We ran r2SCAN on the (110) surface plane of Ca₂LaRh (space group No. 63) (3.7 Å film) and found that its surface energy is 0.75 J/m2.
When LaPt₃B (space group No. 99) is calculated with HSE06, the formation energy is -1.03 eV/atom.
We ran r2SCAN on the (101̄0) surface plane of Cu₄Zn₃Al₂ (space group No. 164) (3.6 Å film) and found that its mean distance to the nearest neighbour is 2.449 Å, its distance between the film's outermost nuclei is 2.345 Å and its shortest distance between two atoms is 2.369 Å.
We ran PBEsol on a (100) film of HfTa2Al2 (about 11 Å thick (on the ordered crystal's own axes), with In for the outermost Al) and found that its mean distance to the nearest neighbour is 2.688 Å, its height between the outermost atoms is 9.760 Å and its distance from a replaced site to the nearest atom of the rest of the film is 2.796 Å.